First-principles data

As measured, CrO3 (Ama2) has a refractive index of 1.634 (film, at 193 nm). r2SCAN+rVV10 shifted to the HSE06 gap gives chromium trioxide (CrO₃) (No. 62) a refractive index at long wavelengths of 2.26, an electronic permittivity of 5.09, a refractive index at 589 nm of 2.40, a birefringence at long wavelengths of 0.239, a birefringence at 589 nm of 0.245 and an onset of direct absorption at 1 per μm of 3.00 eV. r2SCAN shifted to the HSE06 gap predicts that the potassium mercury fluoride KHgF₂ (No. 6) has a refractive index at long wavelengths of 1.65, an electronic permittivity of 2.71, a refractive index at 589 nm of 1.69, a birefringence at long wavelengths of 0.228, a birefringence at 589 nm of 0.270 and a Abbe number of 22. r2SCAN+rVV10 shifted to the HSE06 gap predicts that the sodium hafnium iodide Na₂HfI₆ (No. 148) has a refractive index at long wavelengths of 2.11, an electronic permittivity of 4.44, a refractive index at 589 nm of 2.24, a birefringence at long wavelengths of 0.018, a birefringence at 589 nm of 0.032 and a Abbe number of 9.7. r2SCAN shifted to the HSE06 gap predicts that the gadolinium yttrium oxide Gd₃YO₆ (No. 36) has a refractive index at long wavelengths of 2.00, an electronic permittivity of 3.98, a refractive index at 589 nm of 2.03, a birefringence at long wavelengths of 0.039, a birefringence at 589 nm of 0.041 and a Abbe number of 41. r2SCAN shifted to the HSE06 gap gives the holmium zirconium sulfide Ho₂ZrS₅ (No. 62) a refractive index at long wavelengths of 2.81, an electronic permittivity of 7.91, a refractive index at 589 nm of 3.06, a birefringence at long wavelengths of 0.067, a birefringence at 589 nm of 0.100 and an onset of direct absorption at 1 per μm of 2.51 eV. r2SCAN shifted to the HSE06 gap predicts that the strontium aluminum nitride Sr₃AlN₃ (No. 14) has a refractive index at long wavelengths of 2.31, an electronic permittivity of 5.32, a refractive index at 589 nm of 2.44, a birefringence at long wavelengths of 0.045, a birefringence at 589 nm of 0.072 and a Abbe number of 12. r2SCAN shifted to the HSE06 gap predicts that Ti₃O₃N₂ (No. 8) has a refractive index at long wavelengths of 2.62, an electronic permittivity of 6.85, a refractive index at 589 nm of 2.80, a birefringence at long wavelengths of 0.092, a birefringence at 589 nm of 0.151 and a Abbe number of 11. When GaSe (phase not stated) is measured, the refractive index is 3 (at 514 nm), the electronic permittivity is 6.55 and the size of the birefringence is 0.35 (single crystal, approximate). r2SCAN+rVV10 shifted to the HSE06 gap gives γ′-gallium selenide a refractive index at long wavelengths of 2.67, an electronic permittivity of 7.15, a refractive index at 589 nm of 2.89, a birefringence at long wavelengths of 0.025, a birefringence at 589 nm of 0.037 and an onset of direct absorption at 1 per μm of 1.94 eV. r2SCAN shifted to the HSE06 gap predicts that the barium calcium protactinium oxide BaCaPa₂O₇ (No. 119) has a refractive index at long wavelengths of 1.90, an electronic permittivity of 3.61, a refractive index at 589 nm of 1.93, a birefringence at long wavelengths of 0.041, a birefringence at 589 nm of 0.042 and a Abbe number of 38. In experiments on KVO3 (Pbcm), the refractive index is 1.842 (at 589 nm, middle principal value) and the size of the birefringence is 0.142. r2SCAN shifted to the HSE06 gap gives potassium metavanadate (KVO₃) (No. 11) a refractive index at long wavelengths of 1.78, an electronic permittivity of 3.16, a refractive index at 589 nm of 1.83, a birefringence at long wavelengths of 0.190, a birefringence at 589 nm of 0.221 and a Abbe number of 22. r2SCAN+rVV10 shifted to the HSE06 gap predicts that C12H22Se2Si2 (P-1) has a refractive index at long wavelengths of 1.73, an electronic permittivity of 3.00, a refractive index at 589 nm of 1.77, a birefringence at long wavelengths of 0.147, a birefringence at 589 nm of 0.168 and a Abbe number of 30. r2SCAN+rVV10 shifted to the HSE06 gap predicts that the rubidium gadolinium copper selenide RbGd₂CuSe₄ (No. 63) has a refractive index at long wavelengths of 2.53, an electronic permittivity of 6.38, a refractive index at 589 nm of 2.77, a birefringence at long wavelengths of 0.131, a birefringence at 589 nm of 0.195 and an onset of direct absorption at 1 per μm of 2.05 eV. r2SCAN shifted to the HSE06 gap gives Th2Ta6O19 (P63/mcm) a refractive index at long wavelengths of 2.13, an electronic permittivity of 4.55, a refractive index at 589 nm of 2.19, a birefringence at long wavelengths of 0.039, a birefringence at 589 nm of 0.043 and a Abbe number of 30. r2SCAN shifted to the HSE06 gap gives the potassium magnesium tungsten oxide K₄MgW₃O₁₂ (No. 2) a refractive index at long wavelengths of 1.72, an electronic permittivity of 2.95, a refractive index at 589 nm of 1.74, a birefringence at long wavelengths of 0.011, a birefringence at 589 nm of 0.012 and a Abbe number of 41. r2SCAN+U shifted to the HSE06 gap predicts that SrCo(PO₄)₂ (No. 148) has a refractive index at long wavelengths of 2.15, an electronic permittivity of 4.63, a refractive index at 589 nm of 2.42, a birefringence at long wavelengths of 0.014, a birefringence at 589 nm of 0.010 and an onset of direct absorption at 1 per μm of 2.53 eV. r2SCAN+rVV10 shifted to the HSE06 gap gives K2TiPoS2 (Cmcm) a refractive index at long wavelengths of 2.60, an electronic permittivity of 6.75, a refractive index at 589 nm of 3.36, a birefringence at long wavelengths of 0.417, a birefringence at 589 nm of 1.920 and an onset of direct absorption at 1 per μm of 1.78 eV. r2SCAN shifted to the HSE06 gap predicts that LaSiP₃ (No. 33) has a refractive index at long wavelengths of 3.25, an electronic permittivity of 10.6, a refractive index at 589 nm of 3.81, a birefringence at long wavelengths of 0.161, a birefringence at 589 nm of 0.336 and an onset of direct absorption at 1 per μm of 1.50 eV. r2SCAN+rVV10 shifted to the HSE06 gap gives Ba3Bi2 (P-3m1) a refractive index at long wavelengths of 3.22, an electronic permittivity of 10.3, a refractive index at 589 nm of 3.58, a birefringence at long wavelengths of 0.070, a birefringence at 589 nm of 0.470 and an onset of direct absorption at 1 per μm of 0.89 eV. In experiments on CaZrO3 (orthorhombic perovskite, Pnma), the refractive index is 2.06 (at 589 nm, greatest principal value). r2SCAN shifted to the HSE06 gap gives calcium zirconate (CaZrO₃) (No. 167) a refractive index at long wavelengths of 1.98, an electronic permittivity of 3.92, a refractive index at 589 nm of 2.02, a birefringence at long wavelengths of 0.041, a birefringence at 589 nm of 0.043 and a Abbe number of 38. r2SCAN+rVV10 shifted to the HSE06 gap gives C₁₅H₁₁BrO₂S (No. 2) a refractive index at long wavelengths of 1.90, an electronic permittivity of 3.62, a refractive index at 589 nm of 1.99, a birefringence at long wavelengths of 0.554, a birefringence at 589 nm of 0.692 and a Abbe number of 12. r2SCAN+U shifted to the HSE06 gap predicts that NiTi₄(PO₄)₆ (No. 148) has a refractive index at long wavelengths of 1.83, an electronic permittivity of 3.36, a refractive index at 589 nm of 1.88, a birefringence at long wavelengths of 0.010, a birefringence at 589 nm of 0.014 and a Abbe number of 24. r2SCAN+U shifted to the HSE06 gap predicts that Ce₂SiO₄Te (No. 57) has a refractive index at long wavelengths of 2.25, an electronic permittivity of 5.08, a refractive index at 589 nm of 2.35, a birefringence at long wavelengths of 0.056, a birefringence at 589 nm of 0.061 and a Abbe number of 16. r2SCAN shifted to the HSE06 gap predicts that the cesium neodymium chromium oxide Cs₃NdCr₃O₁₂ (No. 15) has a refractive index at long wavelengths of 1.88, an electronic permittivity of 3.53, a refractive index at 589 nm of 1.94, a birefringence at long wavelengths of 0.043, a birefringence at 589 nm of 0.049 and a Abbe number of 21. r2SCAN shifted to the HSE06 gap predicts that the strontium magnesium hydride Sr₂Mg₃H₁₀ (No. 12) has a refractive index at long wavelengths of 1.94, an electronic permittivity of 3.76, a refractive index at 589 nm of 2.01, a birefringence at long wavelengths of 0.015, a birefringence at 589 nm of 0.018 and a Abbe number of 20.